Simulation summary

HSE06 hybrid DFT predicts that Sr2Cd2SbAsF2 in Pmma (carriers: holes) (remark: or more) has a HSE06 hole effective mass along the heaviest direction of 50 mₑ.